DFT results

Within r2SCAN+rVV10, one Cl atom on free-standing graphene with a six-atom hole (one ring) whose 6 rim atoms each carry one H (remark: barely checked against measurements) is found to have an E(host) + E(free atom) − E(host + atom) at the lowest-energy site of 1.66 eV and an energy relative to ½ Cl2 (at its deepest site) of -0.37 eV.
Within scalar-relativistic Hartree-Fock, a two-atom system of uncharged N and K in free space (most stable electronic state found, E = 0 for the dissociated atoms) (remark: not checked against measurements) is found to have an E_int at R = 0.8 Å of 75.70 eV, an E_int at R = 0.9 Å of 44.94 eV, an E_int at R = 1 Å of 27.86 eV, an E_int at R = 1.1 Å of 18.42 eV, an E_int at R = 1.2 Å of 13.16 eV and an E_int at R = 1.3 Å of 10.08 eV.
the appearance of Ni⁺ from gas-phase NiO under electron impact (co-products: O + 2 e⁻) was studied in CCSD(T)//ωB97X-D3(BJ) (remark: not checked against measurements; a large triples correction), where its thermochemical onset at 0 K equals 11.67 eV.
Within r2SCAN ΔSCF, a Ga atom (with a share of the trapped electrons; neighbours O at 1.85, 1.92 and 1.93 Å; nearest metal Ga at 2.42 Å; 3.63 Å from the defect) at interstitial H (charge -1; as a hydroxyl; nearest metals Zn at 2.5 Å, Ga at 2.7 Å, In at 2.9 Å, Ga at 3.3 Å and Ga at 3.6 Å) in reduced-density amorphous InGaZnO4 (ρ = 5.24 g cm⁻³) (remark: not checked against measurements; a learned potential made the glass; metals trap two of the electrons, and in HSE06 such forms are almost never as stable as charge +1; includes a lasting rearrangement of the glass; without the cell's charged background, about 0.2 eV higher per unit of positive charge) is found to have a Ga 2p XPS binding energy shift vs. the mean over Ga atoms in the defect-free film of -0.19 eV.
Within detailed balance with unit sticking on rev-vdW-DF2, NH3* on Al/Co-terminated CoAl(110) (remark: this method missed its lab check on binding energies) is found to have a log10 of the desorption rate constant in s⁻¹ at 200 °C of 6.5, a log10 of the desorption rate constant in s⁻¹ at 300 °C of 8.0 and a log10 of the desorption rate constant in s⁻¹ at 400 °C of 9.1.
the aqueous cleavage of the Si-O bond of Si(OH)3-OGa(OH)2(H2O) (a cluster model of a silicate of Ga) by HF (3 further explicit waters, etchant at 1 mol/L, associative path) was studied in PBE0-D3(BJ)/SMD//B3LYP-D4 (remark: this method missed its lab check; the change with temperature is unreliable; the metal has fewer neighbors than in many solids, so may react far more easily than its film; the metal may hold too few waters; forms with a further bridge, which can be much lower, were left out), where its lg(k/s⁻¹) per bond from Eyring theory at 80 °C and c(etchant) = 1 mol/L equals 4.6.
the gas-phase reaction HfCpCl3 + cyclo[OSiH2OSiH2OSiH2OSiH2] → Hf(OSiH2OSiH2OSiH2OSiH2Cl)CpCl2 (second reactant: a molecular model of a siloxane ring of four Si; surface modeled: silica) was studied in PW6B95-D3(BJ)//ωB97X-D3(BJ) (remark: not checked against measurements), where its H(products) − H(reactants) at 298 K equals -6.2 kJ mol⁻¹.
the gas-phase dissociation WO2Me2⁻ → W(O)Me2⁻ + O was studied in ωB97M-V//ωB97X-D3(BJ) (remark: not checked against measurements), where its energy change on dissociation at 0 K equals 7.75 eV.
Within r2SCAN+rVV10, B-doped wurtzite AlN with B on 8.33% of cation sites ((0001) film under +1% biaxial strain, one quasirandom Al44B4N48 supercell, lowest of the unconstrained polarization-reversal paths found, 48 f.u. reversed) (remark: not checked against measurements) is found to have a polarisation switching barrier of 81.9 meV per formula unit.
the reaction Ru(cyclo[CCHCHCHCH])(Cp)* → Ru(Cp)* + cyclo[CCHCHCHCH]* on Ru(0001) was studied in RPBE//rev-vdW-DF2 (remark: this method puts whole depositions too far uphill), where its reaction energy relative to isolated adsorbed species, without coadsorbate interactions equals 0.30 eV.
The reaction Si4H10(g) → Si2H5* + Si2H5* (dissociative adsorption) at the two atoms of one dimer (bare Ge and bare Ge) on H/Ge(001)-(2×1), H-covered everywhere but the reaction site (2.56 nm² slab cell) was studied in RPBE//r2SCAN+rVV10 (remark: not checked against measurements), where its pre-reaction adsorption energy, negative when bound equals 0.29 eV and its reaction energy with the separated reactants as the zero of energy, to the product equals -0.91 eV.
Within optB88-vdW//rev-vdW-DF2, cyclo[C(CH2CH3)(SiCl3)CHCHCHCH] adsorbed on Si-terminated NiSi2(111) (remark: the same calculation in rev-vdW-DF2 missed its lab check on binding energies) is found to have a Gibbs adsorption energy within the harmonic approximation at 200 °C and 10 Pa of 0.44 eV, a Gibbs adsorption energy within the harmonic approximation at 300 °C and 10 Pa of 0.75 eV and a Gibbs adsorption energy within the harmonic approximation at 400 °C and 10 Pa of 1.05 eV.
Within HSE, Al_Hf in TiN(111)/o-Hf0.5Zr0.5O2/TiN(111) (O excess of 5.6 nm⁻²) (o-phase Hf0.5Zr0.5O2, distance to outer electrode plane 7.8 Å (interface 1), site CN = 7 (O), 6.3×10¹³ cm⁻²) (remark: one site in one model; run without spin) is found to have a defect charge state in electronic equilibrium with the electrode of -1 e, a number of electrons donated to the metal gate by the defect, Bader partitioning of -0.43, a distance from the Al atom to its nearest bonded neighbour, O of 1.88 Å and an aluminum Bader charge of 2.59 e.
the aqueous equilibrium [VF2(H2O)4]⁺ + F⁻ ⇌ [VF3(H2O)3] + H2O was studied in ωB97M-V/SMD//B3LYP-D4 with 12 explicit outer waters (remark: this method missed its lab check; the method's mean absolute error on like measurements is 1.8 log units), where its log10 of the stability constant at 25 °C equals 0.9 and its standard reaction Gibbs energy at 25 °C equals -5.2 kJ mol⁻¹.
Within RPBE//rev-vdW-DF2, the reaction Sc(N(CH3)2)3* → Sc(CH3NCH2)(N(CH3)2)2* + H* on Al/Sc-terminated Al3Sc(111) (remark: this method puts whole depositions too far uphill) is found to have a reaction energy relative to isolated adsorbed species, without coadsorbate interactions of 0.18 eV.
rock salt-type GaN:Zn,Ti (16.7% Zn, 16.7% Ti, relative to all cations) (fully relaxed, single Ga32Zn8Ti8N48 SQS) was studied in HSE06 on r2SCAN+rVV10 geometries (remark: not checked against measurements), where its VBM position with the wurtzite VBM as zero, anion-aligned equals 0.06 eV and its CBM relative to wurtzite CBM (aligned at the anions) equals -0.20 eV.